- Cd2SbBr [P3m1]: PBEsol min. optical phonon freq. at Γ (imag. as negative) 19.52 1/cm
- Ti2ZrHfO8 [C222]: PBEsol length of lattice vector a 5.491 Å, unit-cell parameter b 10.09 Å, lattice parameter c 5.492 Å, mass per unit volume 5.389 g cm⁻³, avg. NN distance rNN 1.979 Å, minimum distance from O to its nearest neighbors 1.967 Å
- AlB3N4 [Pm], -2% uniaxial strain along [100]: rev-vdW-DF2 (remark: doubtful) direction-averaged hole mass mh (harmonic mean) 0.984 m_0
- C5Si [P3m1], +1.5% biaxial strain in the (0001) plane, other dimensions held: PBEsol min. optical phonon freq. at Γ (imag. as negative) 279.3 1/cm, average high-frequency dielectric constant 6.949, polarization-averaged long-wavelength refractive index 2.636, signed birefringence (nε − nω) -0.048
- Ba3ZrNb2O9 [Cmmm]: SevenNet-0 (machine-learned potential) (remark: without LO-TO splitting) highest optical phonon frequency at Γ 590 1/cm
- Ni2Al [P-3m1], +3% uniaxial strain along [11-20]: EAM (force field) V/N 11.0 Å³/atom
- Mo2CoS4 [C2/m], +2% biaxial strain in the (010) plane: PET-OMat-S (machine-learned potential) strain energy per atom 7.398 meV atom⁻¹, ⟨σ∥⟩ (tension positive) 3.738 GPa
- CoAl [P-6m2]: PBEsol V/N 11.9 Å³/atom
- AlCrNbC [P-6m2], +0.8% biaxial strain in the (11-20) plane: PET-OMAD-S (machine-learned potential) strain energy per atom 1.683 meV atom⁻¹, ⟨σ∥⟩ (tension positive) 2.615 GPa
- ordered Ge0.2Si0.8 [R3m], +1.5% biaxial strain in the (0001) plane: Tersoff (force field) V/N 21.0 Å³/atom
- nickel antimonate [P-31m], on the lattice of NiAs2O6: SevenNet-0 (machine-learned potential) K0 282 GPa
- ordered Ge0.5Si2.5N4 [Pm], -2.25% biaxial strain in the (100) plane: LDA calculated bandgap 4.15 eV